1. Ba$_{2}$Lu$_{2}$O$_{5}$ in Ima2: r2SCAN theoretical band gap 2.61 eV
2. CaMg$_{2}$Sb$_{2}$ in P$\bar{3}$m1: HSE06 theoretical band gap 1.35 eV